{"compound": "LaCuGa₃ (100) surface", "space_group": "I4mm", "system": "6.4 Å film", "method": "DFT-PBEsol", "E_surf [J/m²]": 1.26}
{"compound": "MgAg8In2", "space_group": "C2/m", "method": "DFT-PBEsol", "electronic DOS in a window of about ±0.4 eV centered on the Fermi energy [states/eV per atom]": 0.273}
{"compound": "AlB2-type CrB₂ (101̄1) surface", "system": "3.9 Å film", "method": "DFT-PBEsol", "average nearest-neighbor distance [Å]": 1.816, "film thickness measured between the outermost atomic centers [Å]": 2.506, "closest atom–atom distance [Å]": 1.676}
{"compound": "TiAg₂Al₉", "space_group": "P4/mmm", "system": "magnesium-for-silver substitution (Mg_Ag), 1 in 8", "method": "PET-OMAD-S (machine-learned potential)", "ΔE_sub [eV]": -0.02}
{"compound": "yuanjiangite (AuSn)", "system": "germanium-for-gold substitution (Ge_Au), 1 in 16", "method": "DFT-PBEsol", "electronic DOS in a window of about ±0.4 eV centered on the Fermi energy [states/eV per atom]": 0.362}
{"compound": "AuCuZn₂ (100) surface", "space_group": "Pmmn", "system": "11.0 Å film", "method": "DFT (LDA)", "electronic DOS in a window of about ±0.2 eV centered on the Fermi energy [states/eV per atom]": 0.335}
{"compound": "BaGa₃Al₄", "space_group": "P4/mmm", "method": "BEEF-vdW", "remark": "doubtful", "electronic DOS in a window of about ±0.4 eV centered on the Fermi energy [states/eV per atom]": 0.265}
{"compound": "V₉Zn₂Si₁₆", "space_group": "P1", "system": "close pair", "method": "hybrid DFT (HSE06)", "electronic DOS in a window of about ±0.4 eV centered on the Fermi energy [states/eV per atom]": 0.328}
{"compound": "Fe6PtPdNi2", "space_group": "P4mm", "system": "(110) surface, 7.5 Å film", "method": "MACE-MPA-0 (machine-learned potential)", "E_surf [J/m²]": 2.01}
{"compound": "Pb₅STe₄ (010) surface", "space_group": "C2/m", "system": "4.5 Å film", "method": "BEEF-vdW", "remark": "doubtful: it includes the strain energy of another functional's geometry", "E_surf [J/m²]": 0.22}
{"compound": "RbKGa₂H₂", "space_group": "Cm", "method": "r²SCAN+D3(BJ)", "calculated bandgap energy [eV]": 0.00}
{"compound": "CaLaPd₂As₂ (112̄0) surface", "space_group": "P3̄m1", "system": "8.6 Å film", "method": "vdW-DF3-opt1", "electronic DOS in a window of about ±0.2 eV centered on the Fermi energy [states/eV per atom]": 0.741}
{"compound": "trirutile ZnTa₂O₆", "method": "MACE-MPA-0 (machine-learned potential)", "remark": "without LO-TO splitting", "ω_max(Γ) [cm^-1]": 854}
{"compound": "Ca₂Pd₄InSb₃", "space_group": "P4̄m2", "system": "neutral indium-on-palladium antisite (In_Pd) (site 3 of 3), 30-atom cell, from the pure elements", "method": "BEEF-vdW", "remark": "doubtful: it includes the strain energy of another functional's geometry", "E_form [eV]": 1.85}
{"compound": "ZrNi₂In₅ (100) surface", "space_group": "I4/mmm", "system": "10.8 Å film", "method": "mBEEF", "work function φ [eV]": 4.37}
{"compound": "CoNi3", "space_group": "R-3m", "system": "(11-20) surface, 3.7 Å film", "method": "DFT (r2SCAN)", "work function φ [eV]": 4.25}
{"compound": "CaMgCu (101̄0) surface", "space_group": "P6̄2m", "system": "6.5 Å film", "method": "DFT-PBEsol", "electronic DOS in a window of about ±0.2 eV centered on the Fermi energy [states/eV per atom]": 0.596}
{"compound": "Ca3Ag2", "space_group": "P4/mbm", "system": "(100) surface, 12.0 Å film", "method": "DFT-PBEsol", "electronic DOS in a window of about ±0.2 eV centered on the Fermi energy [states/eV per atom]": 0.653}
{"compound": "Y₂SSe₂", "space_group": "C2/m", "method": "hybrid DFT (HSE06)", "average distance d_avg from S to the 4 nearest atoms [Å]": 2.752}
{"compound": "Sc5ZrN6", "space_group": "C2/m", "method": "DFT (LDA)", "remark": "doubtful: it includes the strain energy of another functional's geometry", "ΔE_f [eV per atom]": -2.43}
{"compound": "In₃Ga₂Al₂P₇", "space_group": "R3m", "system": "neutral indium-on-gallium antisite (In_Ga) (site 2 of 2), 42-atom cell", "method": "DFT-PBEsol", "calculated largest spacing between adjacent energy levels near the Fermi level [eV]": 0.960, "calculated electronic gap between occupied and empty levels [eV]": 0.960}
{"compound": "Sb₆S₂Se₂Te₅", "space_group": "P1̄", "method": "HISS", "remark": "doubtful", "electronic DOS in a window of about ±0.4 eV centered on the Fermi energy [states/eV per atom]": 0.018}
{"compound": "RhAl₃", "space_group": "P6₃/mmc", "method": "DFT-PBEsol", "ΔE_f [eV per atom]": -0.64}
{"compound": "Y₂Sb₄O₈BrCl", "space_group": "I4/mmm", "method": "DFT (r2SCAN)", "density ρ [g/cc]": 5.918, "average nearest-neighbor distance [Å]": 2.330, "cell length a [Å]": 5.343, "c [Å]": 17.85, "average distance d_avg from Y to the 8 nearest atoms [Å]": 2.353}
{"compound": "SnPt₄Se₁₀", "space_group": "P3̄m1", "system": "bismuth-for-tin substitution (Bi_Sn), 1 in 4", "method": "DFT (r2SCAN)", "electronic DOS in a window of about ±0.4 eV centered on the Fermi energy [states/eV per atom]": 0.157}
{"compound": "Sr₂AuAl", "space_group": "R3m", "method": "DFT-PBEsol", "remark": "doubtful", "avg. Fermi velocity v_F [10⁵ m/s]": 3.427}
{"compound": "Na3VO3S", "space_group": "R3c", "system": "N substituting for S, 1 in 4", "method": "CAM-B3LYP", "net magnetic moment of the simulation cell (spin only) [Bohr magnetons]": 1}
{"compound": "VWAl", "space_group": "P3m1", "method": "DFT-PBEsol", "mean atomic volume [Å3/atom]": 14.5}
{"compound": "Sc₃Pd₂Ni (101̄0) surface", "space_group": "P3̄m1", "system": "7.9 Å film", "method": "DFT-PBEsol", "work function φ [eV]": 3.36}
{"compound": "HfZr3V3N7", "space_group": "R3m", "system": "Sn substituting for V (site 1 of 3), 16.7% Sn", "method": "DFT-PBEsol", "electronic DOS in a window of about ±0.4 eV centered on the Fermi energy [states/eV per atom]": 0.482}
{"compound": "MgMnNi₂N", "space_group": "P4/mmm", "method": "DFT (r2SCAN)", "net magnetization [μB/atom]": 0.71}
{"compound": "Sr₂OsRhO₆", "space_group": "R3̄", "method": "DFT-PBEsol", "power reflection coefficient at 589 nm [%]": 43.94, "n at 589 nm": 1.570, "extinction coefficient k at 589 nm": 2.144, "n at 193 nm": 1.964, "extinction coefficient k at 193 nm": 1.117}